G0W0@r2SCAN run on Zr4CoAg [P4/mmm] finished: lifetime of electrons at 2 eV by G0W0 = 6.0 fs, inelastic mean free path of electrons at 2 eV by G0W0 = 1.5 nm, inelastic mean free path of electrons at 5 eV by G0W0 = 0.4 nm, lifetime of holes at 2 eV by G0W0 = 4.6 fs, inelastic mean free path of holes at 2 eV by G0W0 = 0.9 nm
DD-r2SCANH with spin-orbit coupling run on SrGe4O9 [P321] finished: excess of the least direct gap over the band gap by DD-r2SCANH = 0.00 eV
r2SCAN+rVV10 run on Cd2Ge2AsP3 [C2] finished: lattice thermal conductivity along a at 300 K by the Boltzmann equation in r2SCAN = 10.19 W/(m K), lattice thermal conductivity along b at 300 K by the Boltzmann equation in r2SCAN = 9.58 W/(m K), lattice thermal conductivity along c at 300 K by the Boltzmann equation in r2SCAN = 10.85 W/(m K), free path beyond which half of the heat is carried at 300 K by the Boltzmann equation in r2SCAN = 287.5 nm, mean lattice thermal conductivity with one isotope of each element at 300 K by the Boltzmann equation in r2SCAN = 10.47 W/(m K), share of the heat-carrying phonons' scattering that is by four-phonon collisions at 300 K by the Boltzmann equation in r2SCAN = 12.2 %
r2SCAN run on SrGa2As2 [P2/m] finished: electronic permittivity = 11.58, lowest optical vibration at Γ = 47 cm⁻¹, highest vibration at Γ, with the longitudinal shift = 283 cm⁻¹, largest principal static permittivity = 18.6
r2SCAN+U with independent particles and r2SCAN+U's gap, where absorption reaches 1 per μm run on Cu3Co3Te2O12 [I213] finished: photon energy at which absorption reaches 1 per μm = 1.78 eV
HSE06 run on Na3LiTeO5 [P-1] finished: lattice thermal conductivity in its best direction at 300 K by the Boltzmann equation in HSE06 = 3.37 W/(m K)
r2SCAN run on Y2Mg3 [I4/mmm] finished: volume = 26.8 Å³/atom
r2SCANh run on Cu2CdGeTe3S [Cm] finished: calculated least direct gap = 0.80 eV, calculated band gap with spin-orbit coupling = 0.68 eV, density = 5.78 g/cm³, energy above competing phases = 25 meV/atom